Simulation summary

Ag₇PdPt in P-6 by r²SCAN -> density of states within about 0.4 eV of the Fermi level 0.313 states/eV per atom, energy of mixing from Pd2Ag7 and Pt2Ag7 in the P-62m structure -0.523 meV/atom
Al₅Fe₄Ir(110) surface in P4/mmm, thickness t = 8.2 Å by PBEsol -> density of states within about 0.2 eV of the Fermi level 0.840 states/eV per atom, spin polarisation near the Fermi level -53.57 %, largest spin moment on one atom 1.998 μB